DFT results

Within PBEsol on r2SCAN geometries, an extra cobalt atom in a low-density model of amorphous SiO2 (charge +1, Fermi level at mid-gap, mean over cells' lowest sites) (remark: not checked against measurements; the glass is a bond-switching model) is found to have a solution energy (against bulk Co) of 3.60 eV and a solution energy (against a free Co atom) of -2.22 eV.
Within PBEsol on r2SCAN geometries, a substitutional gold impurity at the nitrogen site in TaN (tantalum mononitride) (P-6m2) (rich limits set by the pure elements or spontaneous vacancies, ignoring other compounds) (remark: not checked against measurements; may not be converged with the cell's size) is found to have a solution energy (Ta-rich, Au from bulk Au) of 9.25 eV and a solution energy (N-rich, Au from bulk Au) of 11.92 eV.
Within rev-vdW-DF2 on r2SCAN+rVV10 geometries, one HF molecule in GeSe2 in non-crystalline form (at one cell's lowest site, centred 2.86 Å from the nearest atom of the undisturbed glass, closest contact H to Se 2.14 Å) (remark: not checked against measurements; a learned potential made the glass) is found to have a solution energy (from the free gas, negative if bound) of -0.52 eV.
Within r2SCAN meta-GGA, ruthenium-site potassium (K_Ru) in Ru2Al3 (I4/mmm, No. 139) (remark: not checked against measurements; may not be converged with the cell's size) is found to have a solution energy (against bulk K and bulk Ru) of 6.93 eV.
Within r2SCAN+rVV10 on rescaled r2SCAN geometries, C trapped at a vacancy of Ta in TaB2 (P6/mmm) (C next to 3 B, host B displaced off the lattice sites, including the vacancy's formation, C taken from diamond, removed Ta referred to the pure element) (remark: not checked against measurements; the real crystal is probably full of vacancies, unlike this ideal one) is found to have a solution energy (without zero-point energy) of 4.86 eV.
interstitially incorporated Ir in amorphous TiSi2O6 (charge +2, Fermi level at mid-gap, mean over cells' lowest sites) was studied in DD-PBE0 on r2SCAN geometries (remark: not checked against measurements; a learned potential made the glass; the glass settled further in some cells), where its solution energy (against a free Ir atom) equals -3.33 eV.
Within RPBE on r2SCAN geometries, silicon-site osmium (Os_Si) in IrSi (iridium monosilicide) (Pnma, No. 62) (rich limits set by the pure elements or spontaneous vacancies, ignoring other compounds) (remark: not checked against measurements) is found to have a solution energy (Ir-rich, Os from bulk Os) of 2.27 eV and a solution energy (Si-rich, Os from bulk Os) of 3.59 eV.
Within PBEsol on r2SCAN geometries, silicon-site antimony (Sb_Si) in RhSi (rhodium silicide) (Pnma, No. 62) (remark: not checked against measurements) is found to have a solution energy (against bulk Sb and bulk Si) of 1.55 eV.
interstitially incorporated Au in amorphous Si2N2O (charge +1, Fermi level at mid-gap, mean over cells' lowest sites) was studied in DD-PBE0 on r2SCAN geometries (remark: not checked against measurements; a learned potential made the glass), where its solution energy (against a free Au atom) equals -0.40 eV.
The bound vacancy–carbon pair in Zr (zirconium) (P6_3/mmc, No. 194) (C next to 6 Zr, including the vacancy's formation, C taken from CH4 with release of H2) was studied in RPBE on rescaled r2SCAN geometries (remark: not checked against measurements; a site further from the vacancy may bind it more), where its solution energy (without zero-point energy) equals 1.78 eV and its solution energy (with zero-point energy from r2SCAN) equals 1.22 eV.
Within r2SCAN meta-GGA, nitrogen-site platinum (Pt_N) in V2N (divanadium nitride) (P-31m, No. 162) (the lowest of the inequivalent sites) (remark: not checked against measurements) is found to have a solution energy (against bulk Pt and N2) of 6.42 eV.
Within PBEsol on r2SCAN geometries, interstitially incorporated Co in amorphous TeO2 (charge -1, Fermi level at mid-gap, mean over cells' lowest sites) (remark: not checked against measurements; a learned potential made the glass; charge or spin leaves the guest in some cells) is found to have a solution energy (against bulk Co) of 1.75 eV and a solution energy (against a free Co atom) of -4.07 eV.
Titanium-site antimony (Sb_Ti) in TiC (titanium monocarbide) (Fm-3m, No. 225) was studied in RPBE on r2SCAN geometries (remark: not checked against measurements), where its solution energy (against bulk Sb and bulk Ti) equals 6.84 eV.
Within r2SCAN+rVV10 on rescaled r2SCAN geometries, a phosphorus interstitial (P_i) in TiAl3 (titanium trialuminide) (I4/mmm, No. 139) (most stable site, P next to 5 Al and 4 Ti, host Al displaced off the lattice sites, P taken from P2 gas) (remark: not checked against measurements) is found to have a solution energy (without zero-point energy) of 0.29 eV and a solution energy (with zero-point energy from r2SCAN) of 0.32 eV.
A rhenium interstitial (Re_i) in TiSi (titanium monosilicide) (Pnma, No. 62) was studied in RPBE on r2SCAN geometries (remark: not checked against measurements; it pushes an atom of Si off its site), where its solution energy (against bulk Re) equals 4.75 eV.
Carbon-site iridium (Ir_C) in ZrC (zirconium monocarbide) (Fm-3m, No. 225) was studied in r2SCAN meta-GGA (remark: not checked against measurements), where its solution energy (against bulk Ir and diamond) equals 4.88 eV.
Within RPBE on r2SCAN geometries, interstitially incorporated Pd in amorphous Ta75Si25 (relaxed from the largest voids, mean over sites) (remark: not checked against measurements; a learned potential made the glass) is found to have a solution energy (against bulk Pd) of 0.57 eV.
Within DD-PBE0 on r2SCAN geometries, interstitially incorporated Mo in amorphous Al3O3N (charge +2, Fermi level at mid-gap, mean over cells' lowest sites) (remark: not checked against measurements; a learned potential made the glass) is found to have a solution energy (against a free Mo atom) of -2.71 eV.
Within optB86b-vdW on r2SCAN geometries, interstitial Mg in Ta2AlC (P63/mmc) (remark: not checked against measurements; it pushes an atom of Al off its site) is found to have a solution energy (against bulk Mg) of 2.89 eV.
Within RPBE on r2SCAN geometries, interstitially incorporated Sn in amorphous Ta4N (relaxed from the largest voids, mean over sites) (remark: not checked against measurements; a learned potential made the glass) is found to have a solution energy (against bulk Sn) of 0.26 eV.
Hafnium-site beryllium (Be_Hf) in HfB2 (hafnium diboride) (P6/mmm, No. 191) was studied in RPBE on r2SCAN geometries (remark: not checked against measurements; may not be converged with the cell's size), where its solution energy (against bulk Be and bulk Hf) equals 4.03 eV.
Within r2SCAN meta-GGA, F at a vacancy trap on the N sublattice of TiTaN2 (I4_1/amd, No. 141) (F next to 3 Ta and 3 Ti and 12 N, including the vacancy's formation, F taken from HF with release of H2, removed N referred to the pure element) (remark: not checked against measurements; the real crystal is probably full of vacancies, unlike this ideal one) is found to have a solution energy (without zero-point energy) of 2.44 eV and a solution energy (with zero-point energy) of 2.37 eV.
One CO molecule in amorphous TiSi2O6 (at one cell's lowest site, centred 2.62 Å from the nearest atom of the undisturbed glass, closest contact C to Ti 2.60 Å) was studied in PBE0-D3(BJ) on r2SCAN+rVV10 geometries (remark: not checked against measurements; a learned potential made the glass; bonds of the glass change; counted from a lower form of the glass), where its solution energy (from the free gas, negative if bound) equals -0.24 eV.
Within r2SCAN meta-GGA, an extra Mo atom in amorphous ZrSiO4 (charge +2, Fermi level at mid-gap, mean over cells' lowest sites) (remark: not checked against measurements; a learned potential made the glass) is found to have a solution energy (against bulk Mo) of 1.20 eV and a solution energy (against a free Mo atom) of -4.41 eV.
Aluminum-site titanium (Ti_Al) in OsAl (Pm-3m, No. 221) (rich limits set by the pure elements or spontaneous vacancies, ignoring other compounds) was studied in RPBE on r2SCAN geometries (remark: not checked against measurements), where its solution energy (Os-rich, Ti from bulk Ti) equals -1.58 eV and its solution energy (Al-rich, Ti from bulk Ti) equals -0.85 eV.
One HCl molecule in GeS2 in non-crystalline form (at one cell's lowest site, centred 3.56 Å from the nearest atom of the undisturbed glass, closest contact H to S 2.33 Å) was studied in PBE0-D3(BJ) on r2SCAN+rVV10 geometries (remark: not checked against measurements; a learned potential made the glass; for the intact gas, which may also react with the glass), where its solution energy (from the free gas, negative if bound) equals -0.46 eV.
Tantalum-site vanadium in Ta4N5 (I4/m, No. 87) (rich limits set by the pure elements or spontaneous vacancies, ignoring other compounds) was studied in r2SCAN meta-GGA (remark: not checked against measurements), where its solution energy (Ta-rich, V from bulk V) equals -0.09 eV and its solution energy (N-rich, V from bulk V) equals -2.05 eV.
Carbon-site indium (In_C) in Ti2AlC (P6_3/mmc, No. 194) was studied in optB86b-vdW on r2SCAN geometries (remark: not checked against measurements), where its solution energy (against bulk In and diamond) equals 7.63 eV.
Within r2SCAN meta-GGA, Y on Ta's site in TaC (Fm-3m) (rich limits set by the pure elements or spontaneous vacancies, ignoring other compounds) (remark: not checked against measurements) is found to have a solution energy (Ta-rich, Y from bulk Y) of -0.35 eV and a solution energy (C-rich, Y from bulk Y) of -0.98 eV.
Within optB86b-vdW on r2SCAN geometries, Co on Ni's site in Ni2Si (Pnma) (the lowest of the inequivalent sites, rich limits set by the pure elements or spontaneous vacancies, ignoring other compounds) (remark: not checked against measurements) is found to have a solution energy (Ni-rich, Co from bulk Co) of 0.03 eV and a solution energy (Si-rich, Co from bulk Co) of -0.78 eV.
Within HSE06 on r2SCAN geometries, an extra W atom in amorphous GeSe (charge +2, Fermi level at mid-gap, mean over cells' lowest sites) (remark: not checked against measurements; a learned potential made the glass; charge or spin leaves the guest in some cells; an electronic state is unsure) is found to have a solution energy (against a free W atom) of -6.02 eV.
Within optB86b-vdW on r2SCAN geometries, a gallium interstitial (Ga_i) in Nb2N (diniobium nitride) (P-31m, No. 162) (remark: not checked against measurements; it pushes an atom of N off its site) is found to have a solution energy (against bulk Ga) of 4.37 eV.